DFT results

Crystal & Space group & Theory & Calculated bandgap [eV] \\
\hline
(H₃O)PbFe₅(HSO₄)₆(SO₄)₆ & P1, no. 1 & r2SCAN+U+rVV10 & 2.02 \\
CdSnF₄ & Pnna, no. 52 & DFT-PBEsol & 2.20 \\
Rb₅Gd₂Sc₃O₁₀ & C2/m, no. 12 & hybrid DFT (HSE06) & 4.83 \\
thoreaulite (SnTa₂O₆) & - & r2SCAN+rVV10 & 2.39 \\
Na₂Ba(O₂)(SO₄) & Cmc2₁, no. 36 & hybrid DFT (HSE06) & 4.36 \\
LiCuZn₄In₂Te₈ & P-42m, no. 111 & hybrid DFT (HSE06) & 1.82 \\
NaLu₂AgO₄ & P-3m1, no. 164 & hybrid DFT (HSE06) & 4.03 \\
LiBiS₂ & R-3m, no. 166 & DD-RSH-CAM with spin-orbit coupling & 1.38 \\